When P-6m2 NbN(10-10) on P21/m HfSe3(001) is calculated with r2SCAN+rVV10, the shortest distance across is 3.25 Å and the interface dipole is 0.21 eV.
When a Hf (10-11) [P63/mmc]/ZnTe (110) [F-43m] junction is calculated with r2SCAN+rVV10, the shortest distance across is 2.71 Å and the interface dipole is 0.05 eV.